Simulation summary

- N on O's site in amorphous In-Ga-Zn oxide (In:Ga:Zn = 1:1:4), at an O site originally bonded to Ga at 1.85 Å, Ga at 1.85 Å, Zn at 1.92 Å, Fermi level at the conduction band minimum, against ½N2 and ½O2: DD-PBE0 (remark: a learned potential made the glass; not checked against measurements, and a related check on crystals missed; one site in one model) energy required to form the defect in charge state +1 5.93 eV, energy required to form the defect in charge state -1 3.31 eV
- β-Si3N4(0001) with 6.0 NH2 and 6.0 NH per nm², etch step (*N)2(*NH)SiCl + HF(g) → (*N)2SiClF···*NH2 (HF adding across the Si-N back bond (to *NH)), 1.50 nm² cell: transition-state theory on HSE06-D3(BJ)//r²SCAN+rVV10 with a ωB97M-V cluster correction (remark: r2SCAN+rVV10 missed its lab check on barriers) base-10 logarithm of the reaction rate in s⁻¹ per unoccupied site, starting from the gaseous reactant at 1 Torr and 250 °C -7.2, base-10 logarithm of the reaction rate in s⁻¹ per unoccupied site, starting from the gaseous reactant at 1 Torr and 600 °C -3.4, log₁₀ of the surface reaction rate constant k (s⁻¹) from the adsorbed state at 25 °C -16.1, log₁₀ of the surface reaction rate constant k (s⁻¹) from the adsorbed state at 250 °C -3.9, log₁₀ of the surface reaction rate constant k (s⁻¹) from the adsorbed state at 600 °C 2.6
- amorphous SiO2 with 4.1 OH per nm², etch step (*O)3Si(OH) + HF(g) + MeOH(g) → (*O)3SiF + CH3OH(g) + H2O(g) (HF replacing OH, with MeOH as the proton's relay), at a site where one Si atom starts bonded to O at 1.59, O at 1.61, O at 1.64, O at 1.65 Å, 1.45 nm² cell: r²SCAN+rVV10 (remark: this method missed its lab check on barriers; a better way to the gas may need less; one patch of a glass that a learned potential made; one site of one small amorphous model; the surface is metastable, as it has a lower form) overall activation barrier including product desorption (maximum energy increase from any state to a subsequent one) 1.44 eV
- CHOH* dissociation into CH* and OH* on Ir(211): optB88-vdW//rev-vdW-DF2 (remark: the same calculation in rev-vdW-DF2 missed its lab check) activation energy from the adsorbed reactant 0.87 eV
- amorphous indium gallium oxide with an atomic In:Ga ratio of 3:1, O atom (bonded to 3 In and 1 Ga; 2.75 Å from the defect) at an O vacancy holding one H (charge -1; as H on metal; the missing O was bonded to 3 In and 1 Ga; nearest metals Ga at 1.3 Å, In at 1.7 Å, In at 2.6 Å, In at 2.6 Å and In at 3.7 Å): r²SCAN (remark: such values missed their lab check; a learned potential made the glass; metals trap two of the electrons, and in HSE06 such forms are almost never as stable as charge +1) oxygen-17 quadrupolar coupling C_Q 3.35 MHz, quadrupolar asymmetry 0.49
- V_O in TiN(001)/m-ZrO₂(010)/TiN(001) with 5.5 additional O/nm², 2.0 Å from the electrode's outer plane at interface 2, at a site bonded to 1 Ti + 2 Zr, 9.2×10¹³ per cm²: HSE (remark: one site in one model; the defect moves or rebonds away from this site; includes a wider rearrangement of the stack; not checked against measurements) defect formation energy for electrons exchanged with the electrode Fermi level, with respect to O₂ molecules 2.65 eV, ΔE for O scavenging from this site into an inner N site of the electrode, displaced N towards or into the interface (negative if favourable) 1.73 eV, scavenging energy for moving this site's O into an existing N vacancy in the electrode (negative = favourable) -1.81 eV, segregation energy of this site's O to the nearer interface (negative = segregation favored) 1.04 eV
- the gas-phase ion-pair formation e⁻ + Zr(NHMe)4 → Zr(NHMe)3⁺ + NHMe⁻ + e⁻: ωB97M-V//ωB97X-D3(BJ) (remark: not checked against measurements) E_th (thermochemical, 0 K) 8.90 eV
- a single Nb adatom on two layers of pseudomorphic Nb on Mo(110): r²SCAN+rVV10 (remark: this method missed its lab check on metal adatoms; functionals disagree on its spin; the added element's arrangement is assumed) E_ads (vs. isolated atom, negative = bound) -4.930 eV
- 4H-SiC (#186), Si-site Zr (Zr_Si), 4H polytype, charge 0, on the Si site with 4 C at 1.88 to 1.89 Å, atom: C with 3 Si at 1.84 to 1.85 Å and 1 Zr at 2.11 Å, 2.1 Å from the defect: r²SCAN ground-state q_Bader(C) -2.57 e, Δq_Bader(C) relative to the pristine bulk 0.16 e
- rutile TiO₂ with 1 Ti replaced by La and 1 interstitial lithium in a supercell of 8 formula units, lowest arrangement found, stress-free, space group P1, the ideal rutile cell's axes a ≤ b: DFT-LDA (remark: not checked against measurements; the rutile cell is partly reconstructed; the cell is polar, so this may be a frozen ferroelectric's response; undoped rutile TiO2 comes out much too soft; includes local shifts around the defects) formal-charge ionic polarization 22.2 μC/cm²
- reaction Ni(tmeda)Cl2(g) + H2(g) → Ni(s) + tmeda(g) + 2 HCl(g), tmeda: tetramethylethylenediamine: rev-vdW-DF2 (remark: this method missed its lab check, putting depositions too far uphill) reaction energy from total electronic energies 0.65 eV, Gibbs reaction energy at 200 °C, all gases at 1 bar each -0.35 eV, Gibbs reaction energy at 300 °C, all gases at 1 bar each -0.53 eV, Gibbs reaction energy at 400 °C, all gases at 1 bar each -0.72 eV
- clean copper (111) surface, tricarbonyl(2,3-dimethylbutadiene)ruthenium adsorbed on a full inhibitor layer of butylphosphonic acid (bound by BuPO3H2 → PC4H10O3* + ½ H2; 5.4 per nm²), 1.48 nm² cell: r²SCAN+rVV10 (remark: not checked against measurements) ΔE_ads for the molecularly adsorbed state (negative = stable) -0.43 eV